r2SCAN run on ordered Sn0.5Ge0.5Se in R-3m, +3% uniaxial strain along [11-20], other dimensions held finished: calculated VBM–CBM gap = 0.00 eV
r2SCAN run on BeCu2ZrS4 in Fmm2 finished: calculated VBM–CBM gap = 1.41 eV
BEEF-vdW run on MgMnRu2 in R-3m, +1.5% biaxial strain in the (0001) plane finished: calculated VBM–CBM gap = 0.00 eV
PBEsol run on In4BiTe3 in I4/mmm finished: calculated VBM–CBM gap = 0.00 eV